| Crystal | Space group | System | Method | Remark | Result |
|---|---|---|---|---|---|
| LaCu4In2 | I4/mmm | - | PET-MAD-S 1.6 (machine-learned potential) | without LO-TO splitting | highest Γ-point phonon frequency 242 cm⁻¹ |
| Rb2WO2F4 | C2/m | - | HSE06 | - | calculated minimum direct band gap 4.271 eV |
| LaAg4Al2 | No. 139 | - | PET-OMat-S (machine-learned potential) | - | mean atomic volume 20 Å3/atom |
| SrZnGaN | No. 129 | - | r2SCAN | - | density 5.407 g/cm3; nearest-neighbor distance averaged over all atoms 2.193 angstrom; unit-cell parameter a 3.882 angstrom; lattice constant c 9.650 angstrom; ⟨d_NN⟩ (Zn site, 8-fold coordination) 2.667 angstrom |
| ScBiO2I2 | No. 99 | same cell size and shape as YBiO2I2 | r2SCAN+D3(BJ) | - | min. optical phonon freq. at Γ (imag. as negative) -31.75 cm⁻¹ |
| La4Pd2Zn2BC | I4/mmm | +2.4% uniaxial strain along [100] | PBEsol | - | mean atomic volume 23 Å3/atom |
| Ba4GeP | P4/mmm | +1.8% shear strain between [110] and [001] | HSE06 | without LO-TO splitting | highest Γ-point phonon frequency 184 cm⁻¹ |
| HfTaGaC | No. 164 | - | HSE06 | - | DOS near E_F (about ±0.2 eV) 0.237 states/eV per atom |
| YPd5Ge | No. 123 | - | PBEsol | - | bulk modulus 156 GPa |
| VNi2 | No. 63 | - | SevenNet-0 (machine-learned potential) | - | G_VRH 59.50 GPa; modulus of elasticity (Hill average) 163.9 GPa; Voigt-Reuss-Hill Poisson ratio ν_VRH 0.378; longitudinal sound velocity v_l (polycrystalline) 6.077 km/s; aggregate shear-wave velocity V_S 2.695 km/s; θ_D from the mean sound velocity 402.7 K |
| Si4CGe3 | Amm2 | - | mBEEF | doubtful: it includes the strain energy of another functional's geometry | formation energy 0.2 eV per atom |
| HfAu4Ga | No. 65 | - | r2SCAN | - | mean atomic volume 18 Å3/atom |